formula  symmetry  theory  result
monoclinic Ti8BaO16  C2/c  r2SCAN+U  E_f -3.32 eV/atom
rhombohedral Li7O3  R-3  r2SCAN  E_f -1.72 eV/atom
monoclinic Ni2Cu3AgGe2S8  P2  r2SCAN  energy relative to competing phases 30 meV/atom; DOS at the Fermi level 0.10 per eV per atom
rhombohedral MgCsH3  R-3m  r2SCAN  total magnetic moment per atom 0.00 Bohr magnetons per atom